Formula; Symmetry; Case; Functional; Result
Sb1 Sn1 Te3; P2_1/m, No. 11; neutral tellurium vacancy, Te-rich limit; r2SCAN+rVV10; formation energy 1.0 eV
Sb1 Sc1 Zr2; I-4, No. 82; -; r2SCAN+rVV10; "mean surface energy of the equilibrium shape 1.54 J/m²; share of the equilibrium shape on its main form of face 30 %; flatness of the equilibrium shape 1; elongation of the equilibrium shape 1.06; sphericity of the equilibrium shape 0.96; formation energy of a 5 nm particle -0.347 eV per atom"
γ-dicalcium silicate; -; interstitial silicon; DFT (r2SCAN); "binding energy of one added Si atom -4.95 eV; volume that one added Si atom takes up 16.1 Å³; change of the cell's net moment with one Si atom added 0.00 μB"
As1 Ba1 F1 Zn1; P4/nmm, No. 129; -; HSE06 with spin-orbit coupling where it matters, at 300 K; density-of-states mass of the holes in HSE06 1.19 mₑ
cobalt tellurite (CoTeO3); Pnma, No. 62; -; r2SCAN+U+rVV10; "shear modulus 57 GPa; Young's modulus 146 GPa"
BaAl2Sb2O7; R32; (0001) surface; r2SCAN+rVV10; ionization energy 4.8 eV
Ru5Ir7; Cm; -; DFT (r2SCAN); "shear modulus 243 GPa; Young's modulus 595 GPa"
Na3BiO4; P2/c; -; an optimally tuned hybrid (PBE-based); "tuned share of exact exchange at short range 23.8 %; spread of the Wannier function that it's tuned on 0.92 Å²"